Lu2YSc3O9 (P3m1), +3% biaxial strain in the (0001) plane, other dimensions held
functional: PBEsol
hole effective mass m_h* harmonically averaged over directions: 0.950 mₑ
strain energy: 25.67 meV/atom
half-trace of the in-plane stress tensor (compression negative): 11.25 GPa

rhombohedral Al2Sc2YSb5 (R3m)
functional: MACE-MPA-0 (machine-learned potential)
C44: 35.29 GPa
Poisson's ratio ν_H in the Hill approximation: 0.281
longitudinal sound velocity v_l (polycrystalline): 4.153 km/s
polycrystalline shear wave velocity: 2.293 km/s
Debye temperature derived from elastic moduli: 257.7 K

trigonal PbSiGe2 (P3m1), at p = 6 GPa
functional: TPSS
calculated bandgap: 0.00 eV

monoclinic Cd3ZnS4 (Cm), P1 chemical order, 46% hetero-pairs
functional: PBEsol+D3(BJ)
remark: doubtful: it includes the strain energy of another functional's geometry
total-energy difference E − E(ordered Cm): -6.208 meV/atom

In4Al2P5Sb (Pm), -4.5% uniaxial strain along [001]
functional: SCAN
conduction-band effective mass: 0.16 mₑ

orthorhombic AlGaInSb3 (Imm2)
functional: vdW-DF-cx
remark: doubtful: the gap is so narrow that the bands may be crossed or inverted
calculated bandgap: 0.12 eV

monoclinic Zr2FeAgF11 (C2/m)
functional: r²SCAN
total magnetic moment per atom: 0.27 Bohr magnetons per atom

monoclinic SnSi3C2Ge2 (Pm), at p = 20 GPa
functional: MS2
electronic density of states near the Fermi level (within about 0.2 eV): 0.181 states/eV per atom

Zr4CN3 (Cmmm)
functional: PBE
electronic density of states near the Fermi level (within about 0.2 eV): 0.290 states/eV per atom

rhombohedral GeSi3C6 (R3m)
functional: SevenNet-0 (machine-learned potential)
remark: doubtful: it includes the strain energy of another functional's geometry
enthalpy of formation: 0.68 eV per atom

trigonal AlYIn2N4 (P3m1), +2.25% equibiaxial strain in (0001)
functional: PBE
cell parameter a: 3.607 angstrom
lattice parameter c: 11.08 angstrom
crystallographic density D_x: 5.343 g/cm3
⟨d_NN⟩: 2.101 angstrom
d_min(In–first shell): 2.184 angstrom
distance from indium to the furthest atom in its first coordination sphere: 2.217 angstrom

monoclinic SnGa4O8 (C2/m)
functional: GFN1-xTB (tight binding)
modulus of rigidity (Hill average): 41.23 GPa
VRH Young's modulus: 109.7 GPa
Poisson's ratio ν_H in the Hill approximation: 0.331
longitudinal sound velocity v_l (polycrystalline): 5.288 km/s
polycrystalline shear wave velocity: 2.661 km/s
Debye temperature derived from elastic moduli: 393.2 K